{"compound": "a free-standing (211) film of 5 cation layers cut from antipolar orthorhombic (Pbca) Hf0.5Zr0.5O2", "system": "indexed on a 10.0 × 5.2 × 5.1 Å cell, Hf and Zr in alternate planes, with 8 H2O taken up on each face per 90 Å² cell", "method": "r2SCAN+rVV10", "remark": "not checked against measurements", "longitudinal surface stress along the 7.29 Å edge of the surface cell (negative if compressive) [N/m]": 0.61, "in-plane surface stress normal to the 7.29 Å lattice vector (positive = tensile) [N/m]": -0.02, "shear surface stress along the 7.29 Å cell edge (absolute value) [N/m]": 0.02}